* chlorinated monoclinic HfO₂(-111) slab with a terminal Cl density of 2.3 nm⁻² and a bridging Cl density of 6.9 nm⁻², reaction Cl* + Hf(NMe2)4 → NMe2* + HfCl(NMe2)3 (Hf(NMe2)4 = tetrakis(dimethylamido)hafnium), lateral cell area: 1.31 nm²: r2SCAN+rVV10 (remark: not checked against measurements; includes the strain of a crowded layer) reaction energy (from the separated reactants to the adsorbed products) -0.72 eV, reaction energy (from the separated reactants to the separated products) -0.10 eV, desorption energy of the gaseous product 0.62 eV